DFT results

vdW-DF2 gives GeCl4 adsorbed on bare Mo(110) (coverage 0.89 per nm², reacted: split into Ge (on Mo) and 4 × Cl (on Mo), 4 Ge-Cl bonds opened) a shortest Ge_ads–Mo_surf bond distance of 2.58 Å.